{"compound": "IrBa₂O₅", "space_group": "Pnma, #62", "method": "hybrid DFT (HSE06)", "calculated least direct gap [eV]": 2.08}
{"compound": "α-calcium pentafluoroaluminate", "method": "DFT (r2SCAN)", "density [g/cm³]": 2.95, "energy above competing phases [meV/atom]": 5, "cohesive energy [eV/atom]": 5.45}
{"compound": "Au₇CaBa₁₂", "space_group": "R3̄, #148", "system": "(112̄0)-oriented surface", "method": "DFT (r2SCAN)", "surface energy [J/m2]": 0.4}
{"compound": "Au₂HgGeTe₂Se₂", "space_group": "C2, #5", "method": "r2SCAN+rVV10", "bulk modulus [GPa]": 35}
{"compound": "In₃AsSe₆", "space_group": "Cm, #8", "method": "hybrid DFT (HSE06)", "calculated band gap [eV]": 1.3}
{"compound": "NiZnGa4", "space_group": "I4/mcm", "method": "DFT (PBEsol)", "bulk modulus [GPa]": 98}
{"compound": "MoSmO₄Cl", "space_group": "C2/m, #12", "method": "r2SCAN+rVV10", "density [g/cm³]": 4.59, "energy above competing phases [meV/atom]": -6}
{"compound": "CaPbAl4O8", "space_group": "Imm2", "method": "r2SCAN+rVV10", "magnetic moment [μB/atom]": 0.0}